* In2Se3 [Imm2, No. 44]: r²SCAN+rVV10 mean phonon frequency ⟨ω⟩ for In atoms 123 cm-1, mean phonon frequency ⟨ω⟩ for Se atoms 140 cm-1
* α-quartz-type BAsO4: r2SCAN mean phonon frequency ⟨ω⟩ for B atoms 804 cm-1, mean phonon frequency ⟨ω⟩ for As atoms 343 cm-1, mean phonon frequency ⟨ω⟩ for O atoms 538 cm-1
* Cs2NaVCl6 [Fm-3m, No. 225]: r²SCAN+U+rVV10 mean phonon frequency ⟨ω⟩ for Cs atoms 58 cm-1, mean phonon frequency ⟨ω⟩ for Na atoms 164 cm-1, mean phonon frequency ⟨ω⟩ for V atoms 233 cm-1, mean phonon frequency ⟨ω⟩ for Cl atoms 156 cm-1
* delta′-Ti2N: r2SCAN mean phonon frequency ⟨ω⟩ for Ti atoms 263 cm-1, mean phonon frequency ⟨ω⟩ for N atoms 563 cm-1
* BaSi7P10 [P1, No. 1]: r2SCAN mean phonon frequency ⟨ω⟩ for Ba atoms 65 cm-1, mean phonon frequency ⟨ω⟩ for Si atoms 350 cm-1, mean phonon frequency ⟨ω⟩ for P atoms 292 cm-1
* NbIrSi [Pnma, No. 62]: r2SCAN phonon band centre 234 cm-1, Debye temperature θD from the average phonon frequency 448 K, largest phonon DOS gap 132 cm-1, vibrational energy at 0 K 43.4 meV per atom, heat capacity per unit mass at constant volume and 298 K 0.211 J/(g K)
* LaZnSbS [R-3m, No. 166]: r²SCAN+rVV10 phonon band centre 140 cm-1, Debye temperature θD from the average phonon frequency 268 K, largest phonon DOS gap 31 cm-1, vibrational energy at 0 K 26.0 meV per atom, heat capacity per unit mass at constant volume and 298 K 0.266 J/(g K)
* Al8C3N4 [R-3m, No. 166]: r2SCAN mean phonon frequency ⟨ω⟩ for Al atoms 389 cm-1, mean phonon frequency ⟨ω⟩ for C atoms 668 cm-1, mean phonon frequency ⟨ω⟩ for N atoms 565 cm-1